Calculated properties

crystal  space group  theory  remark  energy of mixing ΔE_mix (reference states: Au3Ag3In2 and Au3Bi3In2, both in space group Pmmm) [meV atom⁻¹]
Au6AgBi5In4  Fmmm  PET-OMat-S (machine-learned potential)  doubtful: the cell and its end members may not have kept one structure  23.54